compound	space group	method	calculated least direct gap [eV]
triclinic VHBrCl₆	#1	r2SCAN+rVV10	0.75